Computed values

DFT-PBE predicts that the (100) facet of Al4GaAs5 (space group No. 82) (18.0 Å film) has a CBM depth below vacuum of 4.19 eV. WC gives the (010) surface of Tl3AsSe2S (space group Cm) (14.4 Å film) a CBM depth below vacuum of 3.48 eV. r2SCAN+D3(BJ) gives a sheet of tetradymite-type Sb2SeTe2 (space group R-3m) (2 layers) a CBM depth below vacuum of 4.25 eV. DFT-PBE predicts that the (110) facet of rock-salt CsCl (space group No. 225) (22.5 Å film) has a CBM depth below vacuum of 1.26 eV. DFT (r2SCAN) gives an isolated sheet of GeBiSbTe4 (space group No. 160) (1 layer) (remark: doubtful) a CBM depth below vacuum of 4.05 eV. DFT (LDA) predicts that the (001) surface of karrooite (MgTi2O5) (space group Cmcm) (5.1 Å film) has a CBM depth below vacuum of 3.79 eV. revPBE predicts that the (11-20) facet of layered MoLiO2 (space group No. 166) (5.5 Å film) has a CBM depth below vacuum of 2.75 eV. hybrid DFT (HSE06) gives the (110) facet of zinc-blende AlP (space group No. 216) (11.6 Å film) a CBM depth below vacuum of 4.30 eV. DFT-PBE gives the (10-10) facet of wurtzite GaP (space group No. 186) (10.1 Å film) a CBM depth below vacuum of 3.79 eV. In experiments on GaP (cubic, F-43m), the electron affinity is 4 eV. DFT (r2SCAN) predicts that the (11-20) facet of wurtzite ZnSe (6.0 Å film) has a CBM depth below vacuum of 3.37 eV. Measurements on ZnSe (F-43m) find an electron affinity of 4.09 eV (300 K). PBE+D3 gives the (0001) facet of beta-Ge3N4 (4.7 Å film) a CBM depth below vacuum of 5.69 eV. DFT (LDA) gives a (0001) film of Rb3Bi (about 12 Å thick, with Cs for the outermost Rb) a CBM depth below vacuum of 2.10 eV. PBEsol+D3 predicts that the (001) surface of CdSe2O5 (space group C2/c) (13.1 Å film) has a CBM depth below vacuum of 3.55 eV. DFT (LDA) gives the (11-20) facet of wurtzite InAs (space group No. 186) (6.5 Å film) a CBM depth below vacuum of 4.34 eV. Experiment gives InAs (zincblende, F-43m) an electron affinity of 4.92 eV (298 K). PBE+D4 gives the (11-20) facet of Mg2BaP2 (space group No. 164) (6.6 Å film) a CBM depth below vacuum of 3.12 eV. DFT-PBE gives the (110) facet of chalcopyrite GaAgS2 (6.1 Å film) a CBM depth below vacuum of 4.12 eV. PW91 gives the (110) facet of stishovite (SiO2) (12.0 Å film) a CBM depth below vacuum of 4.10 eV. In the lab, SiO2 (amorphous) shows an electron affinity of 0.9 eV (298 K). DFT (r2SCAN) gives the (0001) surface of ilmenite-type ZnTiO3 (space group R-3) (13.8 Å film) a CBM depth below vacuum of 3.21 eV. DFT (LDA) predicts that the (10-10) facet of 2H-SiC (space group No. 186) (16.1 Å film, hydrogen-capped) has a CBM depth below vacuum of 2.44 eV. SCAN gives Te on the S site (TeS) in a sheet of B6C3SeS2 (1 in 6) (remark: doubtful) a CBM depth below vacuum of 3.45 eV. revPBE gives the (100) facet of t-HfO2 (8.9 Å film) a CBM depth below vacuum of 1.35 eV. As measured, HfO2 (phase not stated) has an electron affinity of 2.7 eV. optB88-vdW predicts that a sheet of Hf2ZrS6 (space group R-3) (2 layers) has a CBM depth below vacuum of 5.54 eV. DFT (r2SCAN) predicts that the (010) facet of sinoite (Si2N2O) (11.1 Å film) has a CBM depth below vacuum of 3.10 eV. HSE03 gives the (101) facet of TlSe (space group No. 140) (5.2 Å film) (remark: doubtful: the cells may differ in a second way, such as a distortion that only some of them made, so their differences needn't come from the stated change) a CBM depth below vacuum of 3.79 eV.